Simulation summary

Crystal, Space group, System, Method, Remark, Result
CdSbP, C2, +0.5% uniaxial strain along [100], HSE06, -, volume 27.0 Å³ per atom
La3In2Ga, P-3m1, "+1.5% uniaxial strain along [11-20], other dimensions held", r²SCAN+D3(BJ), -, "density of states within about 0.2 eV of the Fermi level 0.489 states/eV per atom; energy relative to the unstrained cell 1.954 meV/atom; uniaxial stress, positive in tension 1.395 GPa"
Fe2CrCSn, P4/mmm, -1.5% uniaxial strain along [001], HSE06, -, net magnetic moment 1.88 μB per atom
Hg5SSeTe3, "R3m, no. 160", under uniaxial strain of -1% in the [0001] direction, PBEsol, without LO-TO splitting, highest zone-center phonon frequency 242 cm⁻¹